Computed values

r2SCAN meta-GGA gives strontium zinc germanide (Sr2Zn3Ge) (space group Pmm2) a reflectance (450 nm) of 32 %, a reflectance (550 nm) of 50 %, a reflectance (633 nm) of 53 % and a reflectance (650 nm) of 54 %.

r2SCAN meta-GGA gives Y2FeGa (space group P4/mmm) a reflectance (450 nm) of 50 %, a reflectance (550 nm) of 50 %, a reflectance (633 nm) of 49 % and a reflectance (650 nm) of 47 %.